[HSE] La5Nb2O12 (space group C2/m): calculated E_g (direct) = 1.87 eV
[strained cells' stresses (r2SCAN+rVV10)] NiAs-type MgTe, temperature: 300, carriers: electrons, doping: 19: input longitudinal modulus for the AMSET calculation = 86 GPa
[a search for hops corrected in HSE06 (with a learned potential, which alone relaxed some or all structures)] ilmenite-type MnSnO3 (space group R-3) (remark: here with no correction for the supercell's size): V_O diffusion barrier E_mig for transport in all three directions at the HSE06 level = 1.29 eV
[GGA-PBEsol] Cu15CdGa4 (space group P4/mmm): formation energy per atom = -0.08 eV atom⁻¹